Computed values

[r2SCAN+rVV10] YZrTe₄ (space group P2/m, No. 10) (remark: metallic, and in good metals electrons carry most of the heat): K/G = 2.19, longitudinal elastic wave velocity (v_l) = 2.77 km s⁻¹, transverse speed of sound = 1.48 km s⁻¹, average elastic wave velocity v_m = 1.65 km s⁻¹, T_Debye = 154 K, minimum phonon thermal conductivity = 0.31 W/m-K